DFT results

* Sr5Zr3F22 (P21212): DFT-r2SCAN hole effective mass along the b axis 9.5 m_0
* ReLi2F6 (P4_2/mnm, tetragonal): DFT-r2SCAN absolute value of the spin moment μ_S at the Re site (SOC included) 1.46 μB